non-crystalline In–Ga–Zn oxide with [In]:[Ga]:[Zn] = 1:4:1, Zn atom (bonded to 4 O; 2.41 Å from the defect) at interstitial H (charge +1; as a hydroxyl; nearest metals Ga at 2.3 Å, Zn at 2.4 Å, Zn at 2.4 Å, Ga at 2.7 Å and Ga at 3.0 Å)
functional: r2SCAN meta-GGA
remark: such values missed their lab check; a learned potential made the glass
zinc-67 quadrupolar coupling C_Q: 14.1 MHz
asymmetry parameter of the nuclear quadrupole interaction: 0.52

a-In-Zn-O (cation ratio In:Zn = 1:2), Zn atom (bonded to 4 O; 2.98 Å from the defect) at an O vacancy holding one H (charge -1; as H on metal; the missing O was bonded to 2 In and 2 Zn; nearest metals Zn at 1.9 Å, In at 1.9 Å, Zn at 2.4 Å, In at 2.6 Å and Zn at 3.0 Å)
functional: r2SCAN meta-GGA
remark: such values missed their lab check; a learned potential made the glass; it may ionize in a larger cell; metals trap two of the electrons, and in HSE06 such forms are almost never as stable as charge +1
zinc-67 quadrupolar coupling C_Q: 18.1 MHz
asymmetry parameter of the nuclear quadrupole interaction: 0.88